Simulation summary

We ran r²SCAN on orthorhombic Al2Ba3Ge2 (Immm, #71) and found that its G is 23 GPa and its Young's modulus (Y) is 56 GPa.

We ran r²SCAN on hexagonal AlZnDy (P63/mmc, #194) and found that its G is 60 GPa and its Young's modulus (Y) is 143 GPa.

We ran HSE on orthorhombic SnZnSbP (I212121, #24) and found that its computed bandgap energy is 0.51 eV.

We ran r2SCAN+U+rVV10 on Co-struvite (NH4CoPO4·6H2O) (remark: the magnetic order is undecided) and found that its maximum on-site magnetic moment is 2.64 μB, its μ0M is 0.15 T and its energy gain of the FM state over the most stable alternative spin configuration is 0.0 meV per magnetic atom.

We ran r2SCAN+U on monoclinic PdMnO4 (P21/c, #14) and found that its G is 116 GPa and its Young's modulus (Y) is 296 GPa.

We ran optB86b-vdW on GaOF (P41212) and found that its density is 5.09 g/cm³ and its formation energy with respect to competing phases is 10 meV/atom.

We ran r²SCAN on Ca2Pt2Ge (C2/c) and found that its magnetic moment is 0.00 μB per atom.

We ran r²SCAN on a (10-14)-oriented rhombohedral CdAl2O7B2 surface (R32, #155) and found that its ionization energy is 7.59 eV.

We ran GGA-PBEsol on a (0 1 1)-oriented orthorhombic Cr2Ti4Ge5 surface (Ibam, #72) (no spin) and found that its surface formation energy is 1.95 J/m2.

When hexagonal SnZnCa (P63/mmc, #194) is calculated with G₀W₀@HSE06 with spin-orbit coupling, the signed inversion gap at the G0W0 level (negative when bands are inverted) is 0.46 eV and the class margin from G₀W₀ quasiparticle energies is 0.46 eV.

We ran r2SCANh on monoclinic Cd3LiCsS4 (Cm, #8) (no spin) and found that its cell volume per atom is 25.7 Å³/atom.

When a (1 0 2)-oriented tetragonal In4Rb surface (I4/mmm, #139) is calculated with r²SCAN, the surface formation energy is 0.48 J/m2.